Calculated properties

DFT-r2SCAN run on Zr₂CN [#194], fixed Nb₂CN cell finished: density of states within about 0.2 eV of the Fermi energy = 0.317 states/eV per atom